Calculated properties

| Crystal | Symmetry | Case | Functional | Remark | Formation energy [eV] |
|---|---|---|---|---|---|
| Ga2AsSb | R3m | neutral Sb vacancy (site 1 of 2), 32-atom cell, from the pure elements | r2SCAN+D3(BJ)-ATM | doubtful: it includes the strain energy of another functional's geometry | 2.9 |
| Li3N | P6/mmm | neutral Li interstitial, 32-atom cell, Li-rich | PBEsol | - | 0.9 |
| ordered Hf0.25Zr0.75O2 | P-4m2, No. 115 | neutral O vacancy defect (Vac(O)) (site 2 of 4), relative to the pure elements, supercell of 48 atoms | PBE | doubtful: it includes the strain energy of another functional's geometry | 6.0 |
| GST | Cm, No. 8 | neutral Sb on the Ge site (Sb(Ge)) (site 2 of 2), relative to the pure elements, supercell of 36 atoms | PBEsol | - | 0.0 |
| aluminum nitride | - | neutral Al vacancy defect (Vac(Al)) in a sheet, supercell size: 32 atoms, chemical potential limit: N-rich | PBEsol | - | 8.5 |
| rock-salt tin telluride | Fm-3m, No. 225 | neutral Cu interstitial defect (Cu(i)), supercell size: 32 atoms, chemical potential limit: Sn-rich | MACE-MPA-0 (machine-learned potential) | - | 0.7 |
| Ga2AlP2As | P3m1, No. 156 | neutral P on the As site (P(As)), relative to the pure elements, supercell of 24 atoms | PBE | - | -0.3 |
| TaWSi4 | Cmmm, No. 65 | neutral W vacancy defect (Vac(W)), relative to the pure elements, supercell of 36 atoms | PBEsol | - | 4.5 |
| ordered Si1.5Ge0.5C | Pmm2, No. 25 | neutral Si on the Ge site (Si(Ge)), relative to the pure elements, supercell of 24 atoms | PBEsol | doubtful: it includes the strain energy of another functional's geometry | -0.1 |
| NaTiO2 | R3m, No. 160 | neutral O vacancy defect (Vac(O)) (3-fold site), relative to the pure elements, supercell of 28 atoms | PBEsol | - | 5.9 |
| NbVC2 | R-3m, No. 166 | neutral N interstitial defect (N(i)), relative to the pure elements, supercell of 28 atoms | PBEsol | - | 2.3 |
| ordered Al0.4In0.4Ga0.2P | Pm, No. 6 | neutral Al on the P site (Al(P)) (site 6 of 10), relative to the pure elements, supercell of 40 atoms | r2SCAN | doubtful: it includes the strain energy of another functional's geometry | 3.6 |
| TiTaNbO6 | C2/m, No. 12 | neutral Ta vacancy defect (Vac(Ta)) (site 2 of 2), relative to the pure elements, supercell of 36 atoms | PBE | doubtful: it includes the strain energy of another functional's geometry | 2.7 |
| GeSi2N4 | Imma | neutral Si-on-N antisite (next to 1 Ge and 3 Si), 28-atom cell, from the pure elements | SevenNet-0 (machine-learned potential) | - | 6.8 |
| NaYS2 | R-3m | neutral Y vacancy, 28-atom cell, from the pure elements | r2SCAN | - | 10.7 |
| zinc-blende InP | F-43m | neutral P vacancy, 32-atom cell, P-rich | PBEsol+D3(BJ) | doubtful: it includes the strain energy of another functional's geometry | 2.6 |
| ordered Ge0.5Si2.5N4 | I-4, No. 82 | neutral Si vacancy defect (Vac(Si)) (site 2 of 2), relative to the pure elements, supercell of 28 atoms | r2SCAN | doubtful: it includes the strain energy of another functional's geometry | 10.5 |
| Sb2SSeI2 | Pmn21, No. 31 | neutral I vacancy defect (Vac(I)) (site 1 of 2), relative to the pure elements, supercell of 24 atoms | PBE+D3(BJ) | - | 2.3 |
| InGaAlSb3 | P1, No. 1 | neutral Al vacancy defect (Vac(Al)) (site 1 of 2), relative to the pure elements, supercell of 24 atoms | SevenNet-0 (machine-learned potential) | - | 1.3 |
| KLi4NbO5 | P-1 | neutral Li-on-Nb antisite, 44-atom cell, from the pure elements | MACE-MPA-0 (machine-learned potential) | - | 11.1 |
| Pb2SnSe3 | P-3m1, No. 164 | neutral Pb vacancy defect (Vac(Pb)), relative to the pure elements, supercell of 24 atoms | r2SCAN | - | 1.4 |
| Al2AsSb | C222 | neutral Sb vacancy (site 1 of 2), 24-atom cell, from the pure elements | PBEsol | - | 3.2 |
| Ti2NbTa2C5 | C2/m, No. 12 | neutral Ti vacancy defect (Vac(Ti)), relative to the pure elements, supercell of 30 atoms | PBE | - | 5.7 |
| Heusler LiPd2Ge | Fm-3m, No. 225 | neutral Ge on the Pd site (Ge(Pd)), relative to the pure elements, supercell of 32 atoms | PET-OMat-S (machine-learned potential) | - | 1.2 |
| Rb2Sn2O3 | R-3m | neutral Sn vacancy, 28-atom cell, from the pure elements | PBEsol | doubtful: it includes the strain energy of another functional's geometry | 3.8 |
| barium antimonate | P-31m, No. 162 | neutral O vacancy defect (Vac(O)), relative to the pure elements, supercell of 27 atoms | PBEsol | - | 3.7 |
| NbSiC2 | P63mc, No. 186 | neutral C vacancy defect (Vac(C)) (4-fold site), relative to the pure elements, supercell of 32 atoms | PBEsol | doubtful: it includes the strain energy of another functional's geometry | 0.4 |
| NaAlSi | P4/nmm, No. 129 | neutral Na on the Al site (Na(Al)), relative to the pure elements, supercell of 24 atoms | rSCAN | doubtful: it includes the strain energy of another functional's geometry | 1.6 |
| C15 HfZn2 | Fd-3m, No. 227 | neutral B interstitial defect (B(i)), supercell size: 24 atoms, chemical potential limit: Hf-rich | PBEsol | - | 1.4 |
| Cs4TiGeCl12 | R-3m, No. 166 | neutral Cl vacancy defect (Vac(Cl)) (next to 1 Ti), relative to the pure elements, supercell of 36 atoms | PBE | - | 2.1 |
| Bi3TeSe2 | P3m1, No. 156 | neutral Bi vacancy defect (Vac(Bi)) (site 6 of 6), relative to the pure elements, supercell of 36 atoms | r2SCAN+D4 | doubtful: it includes the strain energy of another functional's geometry | 2.5 |
| Ga6AlAs7 | Cm | neutral Al-on-Ga antisite (site 1 of 6), 42-atom cell, from the pure elements | PBE | doubtful: it includes the strain energy of another functional's geometry | -0.3 |